Computed values

[PBEsol] Ag₃VTe₄ [P4̄3m], Bi replacing Te, 1 in every 16 substituted: theoretical widest DOS gap near the Fermi level EF = 0.304 eV, theoretical energy gap between occupied and unoccupied states = 0.000 eV
[r2SCAN] BaScP₂O₈ [P3̄m1], neutral interstitial H, 36 atoms per supercell, pure elements as reference: E_form = -2.73 eV